Calculated properties

[derived from the Bethe-Salpeter equation (on r2SCAN's bands) and from G0W0 with the Bethe-Salpeter equation (from r2SCAN)] AsCl5 (arsenic pentachloride) (Pmmn): singlet–triplet splitting relative to the singlet energy = 13 %